Calculated properties

crystal & space group & system & theory & remark & result \\
\hline
the aqueous oxidation of the Si-Si bond of SiF3-SiH3 (a cluster model of silicon) by H2O2 with NH3 & - & 3 further explicit waters, etchant at 1 mol/L, its parts already together, multistep oxidation & ωB97M-V/C-PCM//B3LYP-D4 & this method missed its lab check; a deeper minimum may come first, from which it would be higher & Gibbs energy barrier at 25 °C (largest rise from the reactants or any minimum reached first) 37.7 kJ/mol; log10 of the Eyring rate per bond in s⁻¹ (25 °C, 1 mol/L of preassociated etchant) 6.2 \\
a-In–Ga–Zn–O with cation ratio In:Ga:Zn = 5:1:6 & - & O atom (bonded to 1 Ga and 3 Zn; 3.00 Å from the defect) at an O vacancy (charge 0; the missing O was bonded to 2 In and 1 Ga; nearest metals In at 1.6 Å, Ga at 1.7 Å, In at 2.4 Å, Zn at 3.3 Å and In at 3.6 Å) & HSE06 on r²SCAN geometries & such values missed their lab check; a learned potential made the glass; it may ionize in a larger cell; the sign means little, as η is near 1 & quadrupole coupling C_Q of ¹⁷O 2.55 MHz \\
diamond cubic elemental silicon & Fd-3m & (Ge(Si)–F(i)) defect complex, total magnetization (μB): 1 for q = 0, 0 for q = -1, metastable minimum for q = -1 & r²SCAN & one charge is never the lowest (negative U); it has rearranged away from the named sites; the pair isn't bound at some charges; one charge would lose its carrier to a band; such barriers missed their lab check, and real ones can be far lower & classical capture barrier from the configuration-coordinate curves (electron capture at charge 0) 0.12 eV \\
H adatom on Al/Rh-terminated RhAl(110) with 2.0 Al(CH3) per nm² preadsorbed & - & slab area 1.01 × 10⁻¹⁴ cm² per cell & rev-vdW-DF2 & - & shortest bond from adsorbate H to surface Rh 1.80 Å \\
germanium-I & - & (B(Ge)–V(Ge)) defect complex, M_tot = 0 μ_B at q = -1, M_tot = 1 μ_B at q = -2 & HISS & the spin is unsure; the pair isn't bound at some charges; from an extrapolated curve; such barriers missed their lab check, and real ones can be far lower & classical capture barrier from the configuration-coordinate curves (electron capture at charge -1) 0.29 eV \\
monoclinic ZrO2 & P21/c & F on O's site next to interstitial F, charge +1, spin 1/2, on the O site with 3 Zr at a mean 2.09 Å, about C1 symmetry & HSE06 & - & net spin on all the F atoms 0.13 electrons; net spin on all the O atoms 0.91 electrons; net spin on all the Zr atoms -0.03 electrons \\
a single Zn adatom at an A step (with a square microfacet) of Pd(111) & - & - & transition-state theory on r²SCAN+rVV10 with PBEsol's prefactor & this method missed its lab check on barriers; the slab's magnetism may be an artefact & rate per path of descending the step by a hop (25 °C) 220000 s⁻¹; rate per path of descending the step by a hop (100 °C) 5.8e+06 s⁻¹; rate per path of descending the step by a hop (250 °C) 2.3e+08 s⁻¹; rate per path of descending the step by a hop (400 °C) 1.8e+09 s⁻¹ \\
Al(CH3CH(CH2)CH3)3 adsorbed on Al-terminated RuAl(100) precovered with 1.2 chd per nm² & - & 1.61 nm² cell, chd: 1,3-cyclohexadiene & optB88-vdW//rev-vdW-DF2 & the same calculation in rev-vdW-DF2 missed its lab check on clean surfaces & adsorption energy (negative if bound) -1.33 eV \\
fluorinated rutile SnO2(110), with 9.3 F per nm² & - & ligand transfer F* + Hacac → acac* + HF, which hands acac to a top Sn atom (originally bonded to 5 O and 1 F), 1.29 nm² cell & RPBE//r²SCAN+rVV10 & not checked against measurements; its electronic state is in doubt; sensitive to the slab's thickness & adsorption energy before reaction (negative if bound) -0.21 eV \\
gas-phase ion-pair formation e⁻ + AsMe2(OSiMe3) → AsMe(OSiMe3)⁺ + CH3⁻ + e⁻ & - & - & r²SCAN-D4//ωB97X-D3(BJ) & not checked against measurements & thermochemical threshold energy at 0 K 9.76 eV \\
cubic zinc monosulfide & - & diffusion of interstitial gallium, path: the lowest for long-range travel, charge +3 & HSE06 & a rival form or path lies close; not checked against measurements & lowest principal value of the saddle's elastic dipole less the ground state's orientation average (positive if it expands the crystal) -2.8 eV; middle principal value of the saddle's elastic dipole less the ground state's orientation average (positive if it expands the crystal) 3.4 eV; highest principal value of the saddle's elastic dipole less the ground state's orientation average (positive if it expands the crystal) 5.3 eV \\
single Cl-for-O substitution in a low-density model of amorphous InGaZnO4 at 4.75 g/cm³ & - & O site with d(O–Ga) = 1.83 Å, d(O–Zn) = 2.00 Å, d(O–In) = 2.06 Å in the defect-free cell & DD-PBE0 & a learned potential made the glass; not checked against measurements; one site in one model & Fermi level, counted upwards from the conduction band minimum, at which the ion takes two electrons and parts into a neutral O vacancy and a distant ion (charge +1) -0.51 eV \\
inward hopping of F at the Rh (111) facet & - & the most weakly bound atom of an adsorbed layer of 5.3 F atoms/nm² (3 per cell), with the others left on the surface, from its most stable site on the surface to that 2.15 to 4.3 Å deep & BEEF-vdW on rescaled rev-vdW-DF2 geometries & not checked against measurements; a lower route may have been missed & overall barrier (without zero-point energy) 5.31 eV \\
amorphous As2Se3 & - & reaction As-Se + H2 → As-H + H-Se of one molecule with one As-Se bond, at one 2.52 Å bond picked for a low product, with the attacked As bonded to 3 Se, and the leaving Se to 2 As at an angle of 87° to the bond & r²SCAN+rVV10 & this method missed its lab check on reaction energies; a learned potential made the glass & reaction energy (from the free gas and the empty glass, negative if favourable) 0.13 eV \\
diplatinum silicide (Pt2Si) & I4/mmm & freestanding NW (wire axis ∥ [001], D = 0.63 nm), 12-atom Pt8Si4 repeat unit & RPBE on rescaled r²SCAN geometries & - & density of states at the Fermi level 0.754 states/(eV atom) \\
wurtzite aluminium nitride & P63mc & (Zr(Al)–V(N)) defect complex, charge +1, spin 1/2, about Cs symmetry, nucleus: Zr with 4 N at 2.04 to 2.79 Å, part of the defect and with the most spin & HSE06 & not checked against measurements & quadrupole coupling eQVzz/h of ⁹¹Zr -28.4 MHz; field-gradient asymmetry η 0.60 \\
substrate-free ZrO2 film 6 cation layers thick, cut parallel to the (101) plane of the tetragonal P42/nmc crystal & - & indexed on a 3.6 × 3.6 × 5.2 Å cell, with 2 H2O taken up on each face, doped with 1 Ti for Zr per 45 Å² cell, dopants in the outermost cation layer & LDA on r²SCAN+rVV10 geometries & the same calculation in r2SCAN+rVV10 missed its lab check & segregation energy from the film's middle (negative if favorable) -0.555 eV per Ti \\
Hf0.5Zr0.5O2 in the antipolar Pbca structure with a cation-site Sn doping level of 6.25% & - & in-plane lattice fixed to the polar phase's (111) plane at 0% biaxial strain, most stable orientation of this phase, one Hf15Zr15Sn2O64 special quasirandom structure & r²SCAN+rVV10 & - & volume per cation site 33.34 Å³; mean in-plane stress (positive if tensile) 1.3 GPa \\
ZB gallium monoarsenide & - & (Ga(As)–O(As)) defect complex, in the q = +1 charge state & r²SCAN & the ground state's spin is unsure & Bader charge of Ga (one atom 1.1 Å from the defect's centre) 0.68 e; Bader charge of Ga (one atom 1.9 Å from the defect's centre) 0.00 e; Bader charge of Ga (one atom 2.7 Å from the defect's centre) 0.91 e; Bader charge of As (one atom 3.2 Å from the defect's centre) -0.63 e; Bader charge of As (mean over 2 atoms 3.3 Å from the defect's centre) -0.67 e; Bader charge of Ga (one atom 3.4 Å from the defect's centre) 0.49 e \\
substitutionally doped 2H-MoSe2 (P63/mmc, S on Se, site fraction 6.25%, N_S = 2.0×10²¹ cm⁻³) & - & bulk layered host at its undoped r2SCAN+rVV10 lattice constants, regularly spaced neutral dopants, without spin-orbit effects & HSE06 on r²SCAN+rVV10 geometries & not checked against measurements & shift on doping of the lowest level into which the conduction band edge splits 0.008 eV; spectral weight of the lowest level into which the conduction band edge splits 82 %; shift on doping of the second-lowest level into which the conduction band edge splits 0.069 eV; spectral weight of the second-lowest level into which the conduction band edge splits 13 % \\
the reaction SiBr3CH3* → SiBr3* + CH3* on Si/Ti-terminated C54-TiSi2(131) (axes a < b < c) & - & - & harmonic transition-state theory on RPBE//rev-vdW-DF2 & only an estimate, as no saddle converged; further bonds break past the saddle & log10 of the forward rate constant in s⁻¹ (200 °C) 1.0; log10 of the forward rate constant in s⁻¹ (300 °C) 2.9; log10 of the forward rate constant in s⁻¹ (400 °C) 4.3; log10 of the backward rate constant in s⁻¹ (300 °C, per site at unit coverages) -4.2; log10 of the reaction probability per collision from the gas (300 °C) -13.5 \\
bixbyite yttrium sesquioxide & - & Ni(Y), charge -1, spin 1, on the Y site with 6 O at a mean 2.28 Å, about S6 symmetry, nucleus: O with 3 Y at 2.22 to 2.29 Å and 1 Ni at 2.24 Å, 2.24 Å from the atom with the most spin, mean of 6 alike & PBEsol on HSE06 geometries & - & isotropic ¹⁷O hyperfine coupling a -14.8 MHz; axial ¹⁷O hyperfine coupling b (A∥ = a + 2b) -5.43 MHz; quadrupole coupling eQVzz/h of ¹⁷O -2.79 MHz; net spin on the atom (in its Voronoi cell) 0.063 electrons \\
non-crystalline Ga-Zn oxide of metal composition Ga:Zn = 2:1 & - & O atom (bonded to 2 Ga and 1 Zn; 2.69 Å from the defect) at interstitial H (charge -1; as H on metal; nearest metals Ga at 1.6 Å, Ga at 2.0 Å, Ga at 2.5 Å, Ga at 3.1 Å and Zn at 3.4 Å) & r²SCAN & such values missed their lab check; a learned potential made the glass; usually not the lowest form at this charge & quadrupole coupling C_Q of ¹⁷O 5.48 MHz; field-gradient asymmetry η 0.64 \\
OH-terminated α-cristobalite SiO2(101) with 4.9 OH nm⁻² as single silanols & - & reaction O-Zr(NEtMe)(OH)2* + H2O → O-Zr(OH)3* + HNEtMe (co-reactant's ligand exchange; following O-H* + Zr(NEtMe)4 → O-Zr(NEtMe)3* + HNEtMe and then O-Zr(NEtMe)3* + H2O → O-Zr(NEtMe)2(OH)* + HNEtMe and then O-Zr(NEtMe)2(OH)* + H2O → O-Zr(NEtMe)(OH)2* + HNEtMe; the grafted Zr is bonded to one O and one OH of the surface), simulation box cross-sectional area: 1.63 nm2 & r²SCAN+rVV10 & - & highest occupied level of the slab (after the step, with any gaseous product gone, relative to vacuum) -7.67 eV; lowest unoccupied level of the slab (after the step, with any gaseous product gone, relative to vacuum) -1.28 eV; change in the cell's outward dipole (after the step, with any gaseous product gone, from the surface before the step) -0.09 e Å \\